First-principles data

| formula | symmetry | system | method | distance from the As atom to its nearest neighbour, C (charge +1) [Å] |
|---|---|---|---|---|
| C | Fd-3m | interstitial As | r²SCAN | 1.70 |